Computed values

Compound & System & Functional & Remark & Result \\
\hline
freestanding HfO₂ membrane with (201) faces and 5 cation layers, derived from the antipolar orthorhombic Pbca polymorph & bare slab, Miller indices for a 10.0 × 5.2 × 5.0 Å cell & r²SCAN+rVV10 & not checked against measurements; it may have no barrier to the lower form; only metastable & cation layer 1–2 spacing (numbering from the higher-E_vac side) 1.366 angstrom; cation layer 2–3 spacing (numbering from the higher-E_vac side) 2.013 angstrom; cation layer 3–4 spacing (numbering from the higher-E_vac side) 1.726 angstrom; cation layer 4–5 spacing (numbering from the higher-E_vac side) 1.677 angstrom \\
polar o-phase (Pca21) ZrO₂ (011) film with 8 layers of metal ions and vacuum on both sides & polar axis c, with 1 × (O added as a peroxide) on each face per 38 Å² cell, faces named by its polarization as cut & r²SCAN+rVV10 & not checked against measurements; the film left that phase as it relaxed, and what it became depends on the search & out-of-plane distance between metal-ion layers 1 and 2, numbered from the positively poled face 1.157 angstrom; out-of-plane distance between metal-ion layers 2 and 3, numbered from the positively poled face 2.502 angstrom; out-of-plane distance between metal-ion layers 3 and 4, numbered from the positively poled face 1.285 angstrom; out-of-plane distance between metal-ion layers 4 and 5, numbered from the positively poled face 2.403 angstrom; out-of-plane distance between metal-ion layers 5 and 6, numbered from the positively poled face 1.284 angstrom; out-of-plane distance between metal-ion layers 6 and 7, numbered from the positively poled face 2.502 angstrom \\
unsupported 8-cation-layer Hf₀.₅Zr₀.₅O₂ (100) slab cleaved from the tetragonal P42/nmc phase & clean (1×2) surface unit cell, Hf planes alternating with Zr planes, indexed to a 3.6 × 3.6 × 5.2 Å bulk cell & r²SCAN+rVV10 & not checked against measurements; the film left that phase as it relaxed, and what it became depends on the search & d_1,2 (cation layers numbered from the surface, mean of both surfaces) 1.166 angstrom; d_2,3 (cation layers numbered from the surface, mean of both surfaces) 2.471 angstrom; d_3,4 (cation layers numbered from the surface, mean of both surfaces) 1.320 angstrom; d_4,5 (cation layers numbered from the surface, mean of both surfaces) 2.360 angstrom \\